ErFO (R-3m, rhombohedral)
functional: DD-r2SCANH
calculated band gap E<sub>g</sub>: 6.96 eV

LiMgNiPb (F-43m, cubic)
functional: AM05
calculated band gap E<sub>g</sub>: 0.00 eV